Calculated properties

## tetragonal Hf2Pt2AlSb (I-42d)
r²SCAN results
theoretical density: 12.14 g cm⁻³
energy relative to competing phases: -80 meV atom⁻¹
cohesive energy (E_coh): 6.18 eV/atom

## Ca4CdO5 (C2/m)
r²SCAN results
theoretical density: 4.31 g cm⁻³
energy relative to competing phases: 0 meV atom⁻¹
cohesive energy (E_coh): 5.20 eV/atom